formula; system; theory; result
argutite (GeO2); N_O–H_i complex, charge state +1, total spin 1/2, point group approx. Cs; HSE; "net spin magnetization summed over all Ge sites -0.02 electrons; net spin magnetization summed over all H sites 0.00 electrons; net spin magnetization summed over all N sites 0.90 electrons; net spin magnetization summed over all O sites 0.13 electrons"
zinc-blende SiGe; V_Si defect, ordered alloy, q = -3, S = 1/2, near-C2v; HSE; "net spin magnetization summed over all Ge sites 0.61 electrons; net spin magnetization summed over all Si sites 0.39 electrons"